Computed values

When an O vacancy holding one H in amorphous Sn-Zn oxide (Sn:Zn = 2:1) is calculated with DFT-HSE06 (remark: a learned potential made the glass; not checked against measurements; leaves out levels buried in the valence band; some of its traps are shallow in r2SCAN, and may ionise in a larger cell), the site-to-site standard deviation of the filled Kohn-Sham defect level, q = -1 is 0.54 eV.

We ran HSE06 (relaxed in HSE06) on an O vacancy holding one H in amorphous Al-Sn-Zn oxide (Al:Sn:Zn = 1:2:4) (remark: a learned potential made the glass; not checked against measurements; leaves out levels buried in the valence band; some of its traps are shallow in r2SCAN, and may ionise in a larger cell) and found that its site-to-site standard deviation of the filled Kohn-Sham defect level, q = -1 is 0.21 eV.

We ran DD-PBE0 on O-site vacancy in 5:1 In:Si amorphous oxide (cation atomic ratio) (remark: a learned potential made the glass; leaves out levels buried in the valence band; some of its traps are shallow in r2SCAN, and may ionise in a larger cell) and found that its site-to-site standard deviation of the filled Kohn-Sham defect level, q = 0 is 0.52 eV.

We ran DFT-HSE06 on O-site vacancy in 5:1 In:Nb amorphous oxide (cation atomic ratio) (remark: a learned potential made the glass; probably too shallow; leaves out levels buried in the valence band; some of its traps are shallow in r2SCAN, and may ionise in a larger cell) and found that its site-to-site standard deviation of the filled Kohn-Sham defect level, q = 0 is 0.35 eV.

When a-Ga-Sn-O (Ga:Sn = 1:1) containing an H_i defect is calculated with DD-PBE0 (remark: a learned potential made the glass; not checked against measurements; leaves out levels buried in the valence band; some of its traps are shallow in r2SCAN, and may ionise in a larger cell), the SD of the filled KS defect eigenvalue over sites, q = -1, OH plus trapped electron pair is 0.47 eV.